Compound & Space group & System & Theory & Mean density of states in a window of roughly ±0.4 eV centred on E$_{F}$ [states/eV per atom] \\
\hline
VMo2B6 & R-3m & - & DFT (PBE) & 0.496 \\
TiInN2 & P4/mmm & 1 + 1 superlattice & DFT (PBE) & 0.437 \\